First-principles data

We ran DFT (r2SCAN) on SnCuBaSb in Cmcm and found that its calculated band gap Eg is 0.0 eV. When a neutral iron antisite on the phosphorus site (Fe_{P}) in Fe2YGeP in I4mm (25-atom supercell) is calculated with LAK (remark: doubtful: the cells may be in different spin or electronic states, so their differences needn't come from the stated change), the DOS within ~0.4 eV of EF is 0.577 states/eV per atom.